HSE06 hybrid DFT predicts that Be on Si's site next to interstitial O in 4H-SiC [P63mc] (4H polytype, charge -1, spin 1/2, on the quasi-cubic site of Si, about Cs symmetry, nucleus: C with 4 Si at 1.85 to 1.90 Å, 2.82 Å from the atom with the most spin, mean of 2 alike) has a ¹³C Fermi contact term a of 11.6 MHz, an anisotropic ¹³C HFC A_aniso (A∥ = A_iso + 2A_aniso) of 2.46 MHz, an integrated spin magnetization in the atom's Voronoi volume of 0.021 electrons, an integrated s spin density inside the atomic PAW sphere of 0.002 electrons and a p contribution to the site's PAW-sphere spin magnetisation of 0.011 electrons. HSE06 hybrid DFT gives an Al_{C}-O_{C} pair in C [Fd-3m] (charge -2, spin 1/2, about C1 symmetry, nucleus: C with 4 C at 1.53 to 1.55 Å, 2.31 Å from the atom with the most spin) a ¹³C Fermi contact term a of 58.3 MHz, an anisotropic ¹³C HFC A_aniso (A∥ = A_iso + 2A_aniso) of 4.84 MHz, an integrated spin magnetization in the atom's Voronoi volume of 0.046 electrons, an integrated s spin density inside the atomic PAW sphere of 0.008 electrons and a p contribution to the site's PAW-sphere spin magnetisation of 0.023 electrons.